Cd3Zn4O7 [Cm], neutral O vacancy (site 4 of 7), 28-atom host supercell by LDA -> calculated widest gap near the Fermi level 0.872 eV, calculated gap between filled and empty levels 0.872 eV
MgPb2SnTe4 [P2/m], neutral Mg antisite on the Pb site (site 2 of 2), 32-atom host supercell by AM05 -> calculated widest gap near the Fermi level 0.253 eV, calculated gap between filled and empty levels 0.253 eV